Calculated properties

## 2H-WSe2 (P63/mmc, hexagonal), Ru_W defect, 1 of 8 replaced
r2SCAN+D3(BJ) results
lattice constant a: 3.315 Å
lattice parameter c: 12.98 Å
avg. dopant–NN distance (6 neighbors): 2.508 Å
relative variation of the volume per atom: 0.209 %

## Ti5Pt3 (Cmmm), Pd substituting for Pt (next to 4 Pt and 8 Ti), 1 in 12
r2SCAN results
lattice constant a: 7.868 Å
unit-cell parameter b: 8.216 Å
lattice parameter c: 3.902 Å
avg. dopant–NN distance (12 neighbors): 2.800 Å
relative variation of the volume per atom: -0.026 %

## ZnAs2 (P21/c), Ag substituting for Zn (site 1 of 2), 1 in 16
r2SCAN results
lattice constant a: 9.347 Å
unit-cell parameter b: 7.735 Å
lattice parameter c: 7.943 Å
avg. dopant–NN distance (4 neighbors): 2.512 Å
relative variation of the volume per atom: 0.559 %

## rhombohedral SnZnGe2O6 (R3, rhombohedral)
r2SCAN results
lattice constant a: 5.236 Å
lattice parameter c: 13.27 Å

## tetragonal Co9Se8 (I4/mmm, tetragonal)
PBEsol results
lattice constant a: 7.178 Å
lattice parameter c: 10.15 Å

## monoclinic HfTaNb (Cm, monoclinic)
r2SCAN results
lattice constant a: 8.208 Å
unit-cell parameter b: 4.734 Å
lattice parameter c: 2.973 Å
calculated density: 13.00 g/cm³
average nearest-neighbor distance: 2.860 Å
average distance between Hf and its 14 nearest neighbours: 3.107 Å

## Y5Ni2Te (Fmmm)
r2SCAN results
lattice constant a: 10.90 Å
unit-cell parameter b: 10.90 Å
lattice parameter c: 13.22 Å

## orthorhombic Ta2O5 (Cmmm, orthorhombic), Se_O defect (site 3 of 3), 3.33% Se-doped
HSE06 results
lattice constant a: 3.815 Å
unit-cell parameter b: 13.23 Å
lattice parameter c: 3.820 Å
avg. dopant–NN distance (2 neighbors): 2.566 Å
relative variation of the volume per atom: 0.328 %

## trigonal NbGe2 (P3212, trigonal), Au_Ge defect, 1 of 18 replaced
r2SCAN results
lattice constant a: 4.985 Å
lattice parameter c: 6.820 Å
avg. dopant–NN distance (10 neighbors): 2.813 Å
relative variation of the volume per atom: 0.935 %

## tetragonal Zr2Ni2GaSb (I-42d, tetragonal)
r2SCAN results
lattice constant a: 6.004 Å
lattice parameter c: 11.99 Å
calculated density: 7.553 g/cm³
average nearest-neighbor distance: 2.564 Å
smallest interatomic separation: 2.547 Å

## monoclinic Ge2Si3C3 (Pm, monoclinic)
r2SCAN results
lattice constant a: 4.791 Å
unit-cell parameter b: 3.145 Å
lattice parameter c: 6.915 Å

## orthorhombic AgAlO2 (Pna21, orthorhombic), Ir_Ag defect, 1 of 8 replaced
HSE06 results
lattice constant a: 5.418 Å
unit-cell parameter b: 6.949 Å
lattice parameter c: 5.415 Å
avg. dopant–NN distance (4 neighbors): 2.141 Å
relative variation of the volume per atom: -0.840 %